We ran r²SCAN on a free-standing 1.13 nm thick (111) film of PtAl (P213) (16 atomic layers, unlike faces with the top one Pt-terminated and cut 0.87 Å above the next Al layer) (remark: this method missed its lab check on elements' work functions) and found that its (Φ_top + Φ_bottom)/2 is 4.73 eV.

We ran r²SCAN on Ta at the (11-23)[1-100] symmetric tilt grain boundary in hcp Ru (substituting for Ru 2.0 Å from the boundary plane, one solute atom per 0.83 nm²) (remark: this method missed its lab check) and found that its dopant or impurity segregation energy, bulk Ru substitutional site as zero (negative if trapped) is -0.10 eV.

We ran r²SCAN on an O atom (bonded to 2 Ga and 2 Zn; 2.80 Å from the defect) at an O vacancy (charge 0; the missing O was bonded to 2 Ga and 1 Zn; nearest metals Ga at 1.4 Å, Ga at 1.6 Å, Zn at 1.7 Å, Ga at 3.1 Å and Ga at 3.5 Å) in amorphous InGaZnO_x (In/Ga/Zn molar ratio 1/1/4) (remark: such values missed their lab check; a learned potential made the glass) and found that its ¹⁷O QCC (C_Q) is 4.04 MHz and its electric-field-gradient (EFG) asymmetry η is 0.30.

We ran HSE on H_i point defect near the interface of a-Al2O3 on a-InGa3Zn2O8 (0.6 Å from interface 1 in a-InGa3Zn2O8, bonded to 1 O for q = +1 and to 1 Zn for q = -1, EF at the VBM of a-InGa3Zn2O8, relative to H2 molecules) (remark: one site in one model; not checked against measurements) and found that its formation energy for a defect charge of +1 is -3.14 eV, its formation energy for a defect charge of 0 is 2.32 eV and its formation energy for a defect charge of -1 is 3.94 eV.

When CH3CH(CH2)NCHCNC(CH2)CH3 adsorbed on Ni-terminated δ-Ni2Si(100) (axes b < a < c) is calculated with RPBE//rev-vdW-DF2 (remark: the same calculation in rev-vdW-DF2 missed its lab check), the reaction energy to form it from the gases CH4, NH3 and H2 is 11.33 eV.

We ran PBE0-D3(BJ)//ωB97X-D3(BJ) on gaseous Sn(vinyl)2 (name: divinyltin) (remark: not checked against measurements) and found that its vertical ionisation energy (VIE) is 7.99 eV, its adiabatic ionization potential is 7.61 eV, its vertical electron affinity is 0.95 eV, its adiabatic electron affinity is 1.10 eV and its vertical photodetachment energy of the anion is 1.08 eV.

We ran HSE on an O vacancy near the interface of amorphous Al2O3 on amorphous SiO2 (0.1 Å into the amorphous SiO2 from interface 2, at a site bonded to 1 Al + 1 Si) (remark: one site in one model; shallow levels aren't counted; a nearby site is lower; a lower state of another sort isn't counted; includes a wider rearrangement of the stack) and found that its equilibrium charge state for EF = E_VBM of a-Al2O3 is 2 e and its q(EF = E_CBM), a-Al2O3 is 0.00 e.

When K_Al in InAl7N8 (Cm, no. 8) (atomically ordered alloy, substitution at the 2a Wyckoff site, 4 neighbouring N atoms, average site–N distance 1.91 Å) is calculated with r2SCAN with HSE06 band edges + a polaron self-interaction correction (remark: a lower state may be missing; the host's gap may be too narrow), the (2−/−) thermodynamic transition level above the valence band edge is 2.31 eV and the (2−/−) thermodynamic transition level below the conduction band edge is 2.22 eV.